compound  space group  functional  remark  calculated band gap E_g [eV]
Sn4Au4Y3  No. 71  r²SCAN  -  0.00
La17Al4Si9N33  F-43m  HSE06  -  2.68
ordered Ba0.25Ca0.75S  No. 194  r2SCAN+rVV10  -  2.45
AlZnPdIr  No. 99  r²SCAN  -  0.00
Y3Ag2Ga9  Immm  r²SCAN  -  0.00
NbTmSr2O6  No. 44  HSE06  4f levels left out  4.54
Y2Li3CsS5  No. 63  HSE06  -  3.53
K2NaFeCl6  Fm-3m  HSE06  -  3.05